DFT results

Ba3Rh8B6 in #69
functional: r2SCAN meta-GGA
mean Bader basin volume V_Bader of Ba: 21.1 Å3
mean Bader basin volume V_Bader of Rh: 16.7 Å3
mean Bader basin volume V_Bader of B: 8.8 Å3

La3Ga2Ge2 in #12
functional: r2SCAN meta-GGA
mean Bader basin volume V_Bader of La: 24.5 Å3
mean Bader basin volume V_Bader of Ga: 22.6 Å3
mean Bader basin volume V_Bader of Ge: 31.5 Å3

La3In2Al4 in #12
functional: r2SCAN meta-GGA
mean Bader basin volume V_Bader of La: 25.6 Å3
mean Bader basin volume V_Bader of In: 36.2 Å3
mean Bader basin volume V_Bader of Al: 23.4 Å3

Y3Mg3RhCu2 in #189
functional: r2SCAN meta-GGA
mean Bader basin volume V_Bader of Y: 18.0 Å3
mean Bader basin volume V_Bader of Mg: 8.2 Å3
mean Bader basin volume V_Bader of Rh: 44.0 Å3
mean Bader basin volume V_Bader of Cu: 34.2 Å3

ordered Zr0.5Ti0.5S2 in #164
functional: r²SCAN+rVV10
mean Bader basin volume V_Bader of Zr: 11.9 Å3
mean Bader basin volume V_Bader of Ti: 9.0 Å3
mean Bader basin volume V_Bader of S: 26.4 Å3

Hf4Ni15Al in P4/mmm
functional: r2SCAN meta-GGA
mean Bader basin volume V_Bader of Hf: 11.9 Å3
mean Bader basin volume V_Bader of Ni: 12.8 Å3
mean Bader basin volume V_Bader of Al: 5.4 Å3

CaAg3Zn2 in #194
functional: r2SCAN meta-GGA
mean Bader basin volume V_Bader of Ca: 14.1 Å3
mean Bader basin volume V_Bader of Ag: 22.0 Å3
mean Bader basin volume V_Bader of Zn: 17.2 Å3

C10H12O3 in P-1
functional: r²SCAN+rVV10
mean Bader basin volume V_Bader of C: 9.2 Å3
mean Bader basin volume V_Bader of H: 6.0 Å3
mean Bader basin volume V_Bader of O: 14.8 Å3

Li6AtBr5 in #12
functional: r2SCAN meta-GGA
mean Bader basin volume V_Bader of Li: 4.0 Å3
mean Bader basin volume V_Bader of At: 48.8 Å3
mean Bader basin volume V_Bader of Br: 38.9 Å3

Fr2Tl3Sb in #15
functional: r2SCAN meta-GGA
mean Bader basin volume V_Bader of Fr: 49.8 Å3
mean Bader basin volume V_Bader of Tl: 41.7 Å3
mean Bader basin volume V_Bader of Sb: 47.9 Å3

C12H12CdO6 in #15
functional: r²SCAN+rVV10
mean Bader basin volume V_Bader of Cd: 15.7 Å3
mean Bader basin volume V_Bader of H: 4.7 Å3
mean Bader basin volume V_Bader of C: 9.9 Å3
mean Bader basin volume V_Bader of O: 16.5 Å3

Zr3IrGa3 in Cmcm
functional: r2SCAN meta-GGA
mean Bader basin volume V_Bader of Zr: 15.7 Å3
mean Bader basin volume V_Bader of Ir: 24.4 Å3
mean Bader basin volume V_Bader of Ga: 18.5 Å3

Cs3CoO4 in #62
functional: r²SCAN+U
mean Bader basin volume V_Bader of Cs: 33.2 Å3
mean Bader basin volume V_Bader of Co: 8.7 Å3
mean Bader basin volume V_Bader of O: 17.4 Å3

KCaCo2Cl8 in #2
functional: r²SCAN+U+rVV10
mean Bader basin volume V_Bader of K: 23.5 Å3
mean Bader basin volume V_Bader of Ca: 13.2 Å3
mean Bader basin volume V_Bader of Co: 12.1 Å3
mean Bader basin volume V_Bader of Cl: 31.4 Å3

C12H16BN6NaS3 in P-1
functional: r²SCAN+rVV10
mean Bader basin volume V_Bader of Na: 10.5 Å3
mean Bader basin volume V_Bader of B: 1.8 Å3
mean Bader basin volume V_Bader of C: 9.7 Å3
mean Bader basin volume V_Bader of N: 11.1 Å3
mean Bader basin volume V_Bader of H: 6.6 Å3
mean Bader basin volume V_Bader of S: 31.9 Å3

Na3Y3(BO3)4 in #186
functional: r2SCAN meta-GGA
mean Bader basin volume V_Bader of Na: 8.8 Å3
mean Bader basin volume V_Bader of Y: 11.9 Å3
mean Bader basin volume V_Bader of B: 1.7 Å3
mean Bader basin volume V_Bader of O: 16.2 Å3